Crystal  Symmetry  Case  Theory  Energy of adsorption of OH at a metal or metalloid ion site [eV]
Ra2CeOsO6 (1 0 0) surface  Fm-3m  on: cation  r2SCAN  -0.82